gaseous Sc(SH), name: (sulfanyl)scandium
functional: ωB97X-D3(BJ)
remark: a ground state's spin is unsure
ZPE: 0.219 eV

gaseous InMe(OSiMe3), name: methyl(trimethylsiloxo)indium
functional: ωB97X-D3(BJ)
ZPE: 4.086 eV

gaseous Zn(iPr)2⁻, doublet, anion of: diisopropylzinc
functional: ωB97X-D3(BJ)
remark: the ion is at best metastable
ZPE: 4.988 eV

gaseous tBu-amd⁻, singlet, anion of: the neutral radical of the N,N'-di-tert-butylacetamidinato ligand
functional: ωB97X-D3(BJ)
ZPE: 8.077 eV

gaseous BMe2(OH)⁺, doublet, cation of: hydroxydimethylborane
functional: ωB97X-D3(BJ)
ZPE: 2.408 eV

gaseous RuCp(allyl)(CO)⁺, doublet, cation of: (allyl)(carbonyl)(cyclopentadienyl)ruthenium
functional: ωB97X-D3(BJ)
ZPE: 4.556 eV

gaseous NHF2⁺, doublet, cation of: difluoroamine
functional: ωB97X-D3(BJ)
ZPE: 0.533 eV

gaseous ZrMeCl3⁻, doublet, anion of: trichloro(methyl)zirconium
functional: ωB97X-D3(BJ)
ZPE: 1.008 eV
lowest harmonic wavenumber ν̃_min: 64 1/cm
highest harmonic vibrational frequency: 3098 1/cm

gaseous RuH2⁺, quartet, rearranged, cation of: ruthenium dihydride
functional: ωB97X-D3(BJ)
ZPE: 0.351 eV

gaseous SnClBr3⁻, doublet, anion of: tribromochlorotin
functional: ωB97X-D3(BJ)
ZPE: 0.076 eV
lowest harmonic wavenumber ν̃_min: 21 1/cm
highest harmonic vibrational frequency: 328 1/cm

gaseous MnBr⁺, sextet, cation of: manganese monobromide
functional: ωB97X-D3(BJ)
ZPE: 0.023 eV
harmonic vibrational frequency: 371 1/cm

gaseous SiF2(NiPr2)⁻, singlet, anion of: (diisopropylamido)difluorosilicon
functional: ωB97X-D3(BJ)
ZPE: 5.450 eV

gaseous SiHBrI, name: bromoiodosilyl radical
functional: ωB97X-D3(BJ)
ZPE: 0.277 eV

gaseous CrO2(OH), name: hydroxodioxochromium
functional: ωB97X-D3(BJ)
ZPE: 0.536 eV
lowest harmonic wavenumber ν̃_min: 44 1/cm
highest harmonic vibrational frequency: 3884 1/cm

gaseous GeH2(PH3), name: dihydrido(phosphine)germanium
functional: ωB97X-D3(BJ)
ZPE: 1.124 eV
lowest harmonic wavenumber ν̃_min: 166 1/cm
highest harmonic vibrational frequency: 2522 1/cm

gaseous Mo(iPrCp)H2, name: dihydrido(isopropylcyclopentadienyl)molybdenum
functional: ωB97X-D3(BJ)
ZPE: 4.948 eV

gaseous RuFCl2⁻, quintet, anion of: dichlorofluororuthenium
functional: ωB97X-D3(BJ)
ZPE: 0.083 eV

gaseous CoO(OH)⁺, quartet, cation of: hydroxooxocobalt
functional: ωB97X-D3(BJ)
remark: a ground state's spin is unsure
ZPE: 0.382 eV
lowest harmonic wavenumber ν̃_min: 18 1/cm
highest harmonic vibrational frequency: 3815 1/cm

gaseous Mo(NH2)4⁺, doublet, cation of: tetraamidomolybdenum
functional: ωB97X-D3(BJ)
ZPE: 2.792 eV

gaseous CCl2I⁻, singlet, anion of: dichloroiodomethyl radical
functional: ωB97X-D3(BJ)
ZPE: 0.139 eV

gaseous CuCl(NMe3)⁻, doublet, anion of: chloro(trimethylamine)copper
functional: ωB97X-D3(BJ)
remark: the ion is at best metastable
ZPE: 3.347 eV

gaseous Nb(NtBu)Cl2, name: (tert-butylimido)dichloroniobium
functional: ωB97X-D3(BJ)
ZPE: 3.526 eV

gaseous GeH3(tBu)⁺, doublet, cation of: (tert-butyl)germane
functional: ωB97X-D3(BJ)
ZPE: 3.904 eV

gaseous InCl2(NC4H8), name: dichloro(pyrrolidino)indium
functional: ωB97X-D3(BJ)
ZPE: 3.322 eV